Q: What does PBEsol give for CuBOSe (Cc) (at 1.5 GPa)?
A: The lattice constant a is 6.688 Å, the lattice constant c is 4.289 Å, the density is 5.649 g/cm³, the mean distance to the nearest neighbour is 1.810 Å, the shortest distance from B to its first shell of neighbours is 1.402 Å and the longest distance from B to its first shell of neighbours is 1.405 Å.

Task: estimate the HSE06 result for Cs4AuAgAs2 (C2/m, monoclinic) (remark: doubtful: it includes the strain energy of another functional's geometry).
Answer: formation energy -0.47 eV/atom

Q: What does PBEsol give for Sr6SbAs2Br3 (C2/m, monoclinic) (remark: doubtful)?
A: The static dielectric constant is 14.1.

Task: estimate the r²SCAN result for Ti3SiN2 (P6_3/mmc, hexagonal).
Answer: density 4.890 g/cm³, mean distance to the nearest neighbour 2.188 Å, lattice constant a 2.971 Å, lattice constant c 17.75 Å and mean distance from the Si site to its 12 nearest neighbours 2.807 Å

Q: What does MACE-MPA-0 (machine-learned potential) give for InGa2Al3As4BiSb (Cm, monoclinic)?
A: The formation energy is -0.23 eV/atom.

Task: estimate the PBEsol result for ZrScFePd (I4/mmm).
Answer: volume 16.3 Å³/atom

Task: estimate the PBEsol result for SnTe (R3m).
Answer: highest zone-centre vibration of the computed cell 84.55 cm⁻¹

Task: estimate the LAK result for Hf4GeC2P (P-6m2, hexagonal).
Answer: computed band gap 0.00 eV

Q: What does PBEsol give for ordered In0.5Al0.5Au (P4/mmm, tetragonal) (remark: without LO-TO splitting)?
A: The highest zone-center phonon frequency is 246 cm-1.

Q: What does LAK give for NiSiP2 (C2, monoclinic)?
A: The density of states within about 0.4 eV of the Fermi level is 0.398 states/eV per atom.

Task: estimate the LDA result for RhAl (P4/mmm, tetragonal).
Answer: volume 12.9 Å³/atom

Task: estimate the AM05 result for BaPtZn2Si (I4mm).
Answer: volume 20.0 Å³/atom